Simulation summary

We ran LDA on an ultrathin sheet of monoclinic Sn2O3 (space group C2/m, no. 12) (number of layers: 1) and found that its ionization potential (IP) is 5.52 eV. When a nickel-on-platinum substitution (Ni_Pt) in tetragonal PtAu2 (space group I4/mmm, no. 139) (sublattice concentration 1/9) is calculated with optB88-vdW (remark: doubtful: it includes the strain energy of another functional's geometry), the substitution energy E_sub is 0.13 eV. We ran HSE06 on a neutral Ta vacancy in TaNb4Ga3 (space group C2/c) (32-atom cell, from the pure elements) (remark: doubtful: it includes the strain energy of another functional's geometry) and found that its ΔEf is 2.59 eV. We ran PBEsol on trigonal ordered Mg0.25Cd0.5Zn0.25Se (space group P3m1, no. 156) and found that its ΔEf is -0.74 eV/atom. We ran PBEsol on trigonal ordered K0.5Na0.5CdSb (space group P-3m1, no. 164) and found that its V/N is 29.1 Å³ per atom. We ran PBEsol on a (110) surface slab of LaSc2Al3 (approximately 12 Å thick, indexed in the unit cell of the ordered structure) and found that its electronic DOS in a window of about ±0.2 eV centered on the Fermi energy is 0.634 states/eV per atom. When orthorhombic Ba3Sr2Pd (space group Immm, no. 71) is calculated with MS-PBEl (remark: doubtful: it includes the strain energy of another functional's geometry), the ΔEf is -0.20 eV/atom. We ran PBEsol on Au substituting for Co (next to 6 Co, 2 Ni and 4 Pd) in Co3PdNi4 (space group Pmm2) (1 in 12) and found that its electronic DOS in a window of about ±0.4 eV centered on the Fermi energy is 1.194 states/eV per atom, its electron spin polarization in an energy window around EF is -64.72 %, its total magnetic moment per cell is 30.21 Bohr magnetons and its largest atomic spin magnetic moment is 1.804 Bohr magnetons. When Zn3Al3Ga2 (space group R-3m) is calculated with MACE-MPA-0 (machine-learned potential), the elastic stiffness c44 is 18.91 GPa, the highest Gamma-point phonon wavenumber of the calculated cell is 240.8 cm⁻¹, the Poisson's ratio (Voigt–Reuss–Hill average) is 0.419, the polycrystalline P-wave velocity is 3.871 km/s, the isotropic aggregate VS is 1.443 km/s and the θD^el is 191.5 K. When a neutral carbon interstitial defect (C_i) in hexagonal LaRu (space group P63/mmc, no. 194) (supercell of 32 atoms) is calculated with r2SCAN (remark: doubtful), the electronic DOS in a window of about ±0.4 eV centered on the Fermi energy is 0.581 states/eV per atom. We ran rVV10 on the neutral tellurium vacancy (V_Te) (site 3 of 5) in trigonal Hf4TaSe5Te5 (space group P3m1, no. 156) (supercell of 45 atoms) (remark: doubtful: the cells may differ in a second way, such as a distortion that only some of them made, so their differences needn't come from the stated change) and found that its electronic DOS in a window of about ±0.4 eV centered on the Fermi energy is 0.393 states/eV per atom. We ran r2SCAN+rVV10 on a cobalt-on-platinum substitution (Co_Pt) (site 1 of 3) in orthorhombic Sr2HfPt4Ge3 (space group C222, no. 21) (sublattice concentration 1/12) and found that its electronic DOS in a window of about ±0.4 eV centered on the Fermi energy is 0.502 states/eV per atom, its electron spin polarization in an energy window around EF is 2.05 %, its total magnetic moment per cell is 1.634 Bohr magnetons and its largest atomic spin magnetic moment is 1.524 Bohr magnetons. We ran r2SCAN+SOC on tetragonal CaLaPd5As2 (space group P4/mmm, no. 123) and found that its electronic DOS in a window of about ±0.4 eV centered on the Fermi energy is 0.303 states/eV per atom. When rhombohedral InGa3BP5 (11-20) (space group R3m, no. 160) (slab thickness = 7.6 Å) is calculated with HISS, the calculated energy band gap is 2.00 eV. When Ga substituting for Ni in hcp Ni (space group P63/mmc) (1 in 36) is calculated with PBEsol, the electronic DOS in a window of about ±0.4 eV centered on the Fermi energy is 1.584 states/eV per atom, the electron spin polarization in an energy window around EF is -65.96 %, the total magnetic moment per cell is 20.65 Bohr magnetons and the largest atomic spin magnetic moment is 0.689 Bohr magnetons. We ran PBEsol on monoclinic Mg2GaAl2 (001) (space group P2/m, no. 10) (slab thickness = 20.7 Å) and found that its ⟨dNN⟩ is 2.796 Å, its z_max − z_min of the slab's atomic positions is 19.23 Å and its minimum nearest-neighbour distance is 2.677 Å. We ran r2SCAN+rVV10 on the (11-20) surface of ZnMoF6 (space group R-3) (10.4 Å film) and found that its E_surf is 0.75 J/m2. We ran r2SCAN+rVV10 on S substituting for Te (site 1 of 3) in Sn4Te5 (space group P-3m1) (20% S) and found that its electronic DOS in a window of about ±0.4 eV centered on the Fermi energy is 0.418 states/eV per atom. We ran LDA on a (111) surface slab of Cu3Sn (approximately 9 Å thick, with Al on the outermost Sn sites) (remark: doubtful) and found that its electronic DOS in a window of about ±0.2 eV centered on the Fermi energy is 0.444 states/eV per atom. When tetragonal TaGa2Al (100) (space group I4/mmm, no. 139) (slab thickness = 7.6 Å) is calculated with PBEsol, the E_surf is 1.82 J/m2. When orthorhombic BaCuSnSb (100) (space group Cmcm, no. 63) (slab thickness = 11.8 Å) is calculated with PBEsol, the E_surf is 0.75 J/m2. When a tellurium-on-sulfur substitution (Te_S) in monoclinic AgAuS (space group P21/m, no. 11) (sublattice concentration 1/12) is calculated with HSE06+D3(BJ) (remark: doubtful: it includes the strain energy of another functional's geometry), the substitution energy E_sub is 0.49 eV. We ran optB88-vdW on triclinic ordered TiNb4Ge1.5Si1.5 (space group P1, no. 1) and found that its electronic DOS in a window of about ±0.4 eV centered on the Fermi energy is 0.670 states/eV per atom. We ran PBEsol on tetragonal AgCu7 (110) (space group P4/mmm, no. 123) (slab thickness = 9.2 Å) and found that its electronic DOS in a window of about ±0.2 eV centered on the Fermi energy is 0.287 states/eV per atom.